GaInZn₃O₆ [R3m] by DFT-PBEsol -> formation energy per atom -1.48 eV per atom